geikielite (MgTiO3) in R-3, Na substituting for Ti, 1 in 8
functional: DFT-HSE06
lattice constant a: 5.088 Å
lattice constant c: 14.01 Å
mean distance from the doped site to its 6 nearest neighbours: 2.283 Å
change in volume per atom: 2.813 %

BaLaAl<sub>2</sub>Ge<sub>2</sub> in P-3m1
functional: DFT-r2SCAN
lattice constant a: 4.292 Å
lattice constant c: 9.757 Å
density: 5.073 g/cm³
mean distance to the nearest neighbour: 2.802 Å
shortest distance between two atoms: 2.479 Å